iridium interstitial in amorphous MgSiO$_3$, defect charge 0, ensemble average over cells
functional: DFT (r2SCAN)
remark: not checked against measurements; a learned potential made the glass
migration barrier over 10 Å from the lowest-energy site: 2.36 eV

an extra Pd atom in amorphous HfO2, charge 0, mean over cells
functional: DD-PBE0 on r²SCAN geometries
remark: not checked against measurements; a learned potential made the glass; may be too low, as a lower state was found
migration barrier over 10 Å from the lowest-energy site: 2.38 eV

titanium interstitial in hydrogenated silicon nitride glass (SiN:H), 20 at.% hydrogen, defect charge +1, ensemble average over cells
functional: PBEsol on r²SCAN geometries
remark: not checked against measurements; the glass is a bond-switching model; charge or spin leaves the guest in some cells; an electronic state is unsure; a lower path may be missing
migration barrier over 10 Å from the lowest-energy site: 3.45 eV

extra Ge atom in OSG (SiCOH) with a methyl group on every Si, defect charge 0, ensemble average over cells
functional: DD-PBE0 on r²SCAN geometries
remark: not checked against measurements; the glass is a bond-switching model; a lower path may be missing
migration barrier over 10 Å from the lowest-energy site: 3.06 eV

silver interstitial in amorphous HfSiO$_4$, defect charge +1, ensemble average over cells
functional: DFT (r2SCAN)
remark: not checked against measurements; a learned potential made the glass
migration barrier over 10 Å from the lowest-energy site: 1.32 eV

an extra Ti atom in amorphous SiOₓ with x = 1.5, charge 0, mean over cells
functional: HSE06 on r²SCAN geometries
remark: not checked against measurements; the glass is a bond-switching model; charge or spin leaves the guest in some cells; a lower path may be missing
migration barrier over 10 Å from the lowest-energy site: 2.36 eV

an extra Ru atom in amorphous Y2O3, charge 0, mean over cells
functional: DD-PBE0 on r²SCAN geometries
remark: not checked against measurements; a learned potential made the glass; an electronic state is unsure; a lower path may be missing
migration barrier over 10 Å from the lowest-energy site: 2.86 eV

an extra Y atom in amorphous SiO2 with one OH group to six Si, charge +1, mean over cells
functional: HSE06 on r²SCAN geometries
remark: not checked against measurements; the glass is a bond-switching model; a lower path may be missing; a saddle is unconfirmed
migration barrier over 10 Å from the lowest-energy site: 4.11 eV

an extra Ir atom in amorphous SiOₓ with x = 1.5, charge 0, mean over cells
functional: PBEsol on r²SCAN geometries
remark: not checked against measurements; the glass is a bond-switching model; may be too low, as a lower state was found
migration barrier over 10 Å from the lowest-energy site: 3.55 eV

titanium interstitial in amorphous Si$_4$O$_5$N$_2$, defect charge 0, ensemble average over cells
functional: DFT (r2SCAN)
remark: not checked against measurements; a learned potential made the glass; an electronic state is unsure
migration barrier over 10 Å from the lowest-energy site: 2.98 eV

an extra W atom in hydrogenated amorphous carbon (a-C:H) with 36% H, charge 0, mean over cells
functional: HSE06 on r²SCAN geometries
remark: not checked against measurements; the glass is a bond-switching model; an electronic state is unsure; a lower path may be missing; the glass settles at the lowest site, which raises the barrier
migration barrier over 10 Å from the lowest-energy site: 4.82 eV

manganese interstitial in amorphous Al$_2$O$_3$, defect charge 0, ensemble average over cells
functional: r²SCAN+rVV10 on r²SCAN geometries
remark: not checked against measurements; a learned potential made the glass; charge or spin leaves the guest in some cells; an electronic state is unsure; a lower path may be missing
migration barrier over 10 Å from the lowest-energy site: 2.52 eV